First-principles data

Q: What does r2SCAN+rVV10 give for Ge2HfO8Zr (I-4m2, tetragonal)?
A: The ΔE_f is -2.89 eV/atom.

Q: What does DFT-PBE give for MnCoSb2As2 (Pm)?
A: The net magnetic moment μ is 0.34 Bohr magnetons per atom.

Task: estimate the DFT-PBEsol result for MoW7 (C2/m, monoclinic) (-2.4% biaxial strain in the (001) plane).
Answer: electronic DOS in a window of about ±0.2 eV centered on the Fermi energy 0.496 states/eV per atom, ΔE vs. the undeformed cell 32.59 meV per atom and avg. in-plane stress (+ = tension) -14.28 GPa

Task: estimate the DFT-PBE result for Si3C2Ge (Cmc21).
Answer: ΔE_f 0.15 eV/atom

Task: estimate the PET-MAD-S 1.6 (machine-learned potential) result for Cu2S4TiZn (I-42m, tetragonal).
Answer: elastic stiffness constant C44 27.80 GPa

Q: What does RPBE give for Zr3Co3Ge2Si (P-6)?
A: The electronic DOS in a window of about ±0.2 eV centered on the Fermi energy is 0.682 states/eV per atom, the spin polarization P close to the Fermi level is 8.82 % and the max. atomic spin moment m_s is 0.237 μB.

Task: estimate the HSE06@PBE result for BGaP2 (P3m1, trigonal) (+2% biaxial strain in the (0001) plane, other dimensions held).
Answer: calculated direct band gap 1.653 eV

Task: estimate the PET-OMAD-S (machine-learned potential) result for MgO6Zn5 (P3m1, trigonal) (-3% biaxial strain in the (10-10) plane).
Answer: ΔE vs. the undeformed cell 11.49 meV per atom and avg. in-plane stress (+ = tension) -5.101 GPa